Simulation summary

formula; symmetry; functional; K_0 [GPa]
TlMnAs3S6; P31c; r2SCAN; 17